Simulation summary

Ge2BiSbTe5 (Cm) / r2SCAN (remark: doubtful: it includes the strain energy of another functional's geometry) / mixing enthalpy with respect to Cm Ge2Sb2Te5 and Cm Ge2Bi2Te5 0.864 meV per atom
CuInSe2 (R3m), substitutional cadmium on the indium site, 1 out of 7 / r2SCAN / average DOS within approximately ±0.4 eV of the Fermi level 0.136 states/eV per atom
AuInSn2 (P4mm) / PBEsol / lattice parameter a 3.382 angstrom / lattice parameter c 8.141 angstrom
NaHF2 (I4/mcm), neutral native hydrogen interstitial, 32-atom cell, μi = μi(pure element) / TPSS (remark: doubtful: it includes the strain energy of another functional's geometry) / ΔEf 5.31 eV
Ti4AgCu(110) surface (P4/mmm), 4.1-Å-thick slab / PBEsol / mean nearest-neighbour (NN) spacing 2.567 angstrom / slab thickness between the outermost nuclei 1.946 angstrom / shortest interatomic distance 2.469 angstrom
CoCu(11-20) surface (P-6m2), 3.7-Å-thick slab / PBE / average DOS within approximately ±0.2 eV of the Fermi level 1.042 states/eV per atom / spin polarisation near the Fermi level -66.41 % / highest spin magnetic moment among all atomic sites 1.907 μB
ordered Si0.5Sn0.5 (P3m1) / AM05 (remark: doubtful) / average DOS within approximately ±0.4 eV of the Fermi level 0.149 states/eV per atom
rhombohedral Ni3S2(10-11) surface, 8.1-Å-thick slab / PBE / average DOS within approximately ±0.2 eV of the Fermi level 0.590 states/eV per atom